First-principles data

Q: What does r²SCAN give for a vacant phosphorus site neighboring a hydrogen interstitial (Va_P–Hᵢ) in zincblende GaP (charge -1, Cs symmetry)?
A: The H-Ga bond distance at the defect in the 64-site cell with one k-point is 1.599 Å and the net spin magnetic moment is 1 μB.

Task: estimate the RPBE at r2SCAN's lattice result for Ga on Mg's site next to interstitial H in MgO (Fm-3m) (charge -2, C3v symmetry).
Answer: H-Ga bond distance at the defect in the 78-site cell with one k-point 1.721 Å